Computed values

We ran r2SCAN on the Cs3TlSc2Te6(190) surface [C2/c, #15] and found that its surface energy is 0.12 J/m2.
When the (010) surface of GaSe [Iba2] is calculated with r2SCAN+rVV10, the surface energy is 0.37 J/m2.
When the AgPbSnSbTe4(012) surface [Pmmm, #47] is calculated with r2SCAN, the surface energy is 0.20 J/m2.
We ran r2SCAN on the (001) surface of Mn4Ir3Al [P4/mmm] and found that its surface energy is 1.53 J/m2.
When the (100) surface of TiV2O4 [Fd-3m] is calculated with r2SCAN+U, the surface energy is 1.78 J/m2.
When the (001) surface of CsSrBi [Pnma] is calculated with r2SCAN+rVV10, the surface energy is 0.45 J/m2.
When the TiNi9Si2(100) surface [P4/mmm, #123] (no spin) is calculated with r2SCAN, the surface energy is 2.67 J/m2.
When a (20-1)-oriented surface of Co2MnO5(OH) [Cm, #8] is calculated with r2SCAN+rVV10, the surface energy is 1.24 J/m2.
We ran r2SCAN on the (101) surface of Na2MgMn2P2F2 [I4/mmm] and found that its surface energy is 1.01 J/m2.
We ran r2SCAN+D4 on the Li2CdGe(311) surface [F-43m, #216] (remark: perhaps lowered by a distortion) and found that its surface energy is 0.76 J/m2.
We ran PBEsol on the Nb4MoAs4(120) surface [I4/m, #87] and found that its surface energy is 1.36 J/m2.
We ran r2SCAN on the (111) surface of Tl2Ni2O7 [Fd-3m] (no spin) (remark: may be polar) and found that its surface energy is 1.20 J/m2.